Calculated properties

With DFT-PBE, we obtain for the (110) surface plane of Ti2Rh (space group I4/mmm, tetragonal) a surface energy σ of 2.1 J m-2.
With DFT-PBE, we obtain for the (10-11) surface plane of LiPd (space group P-6m2, hexagonal) a surface energy σ of 1.1 J m-2.